Q: What does optB86b-vdW give for orthorhombic Hg3Tl4F4 (Pmm2)?
A: The E_f is -1.26 eV atom⁻¹.

Q: What does DFT (r2SCAN) give for hexagonal Ti11Li4B6O12 (P-62m)?
A: The E_f is -2.37 eV atom⁻¹.

Q: What does HSE06+D3 give for Bi3TeCl7 (P3m1)?
A: The E_f is -0.93 eV atom⁻¹.

Q: What does DFT (r2SCAN) give for TlPb3S4 (Cmmm)?
A: The E_f is -0.55 eV atom⁻¹.